Simulation summary

Formula, Symmetry, System, Theory, Calculated E_gap [eV]
InGaPAs (010), "Cm, monoclinic", d_slab = 10.2 Å, HSE06@PBE, 1.50